Simulation summary

r2SCAN gives the tantalum tungsten carbide TaWC$_{2}$ [P-6m2] a mass that the first step takes up as Ni of 7.5 %. r2SCAN predicts that tungsten carbide (WC) [R3m] has a mass that the first step takes up as Ni of 119.9 %.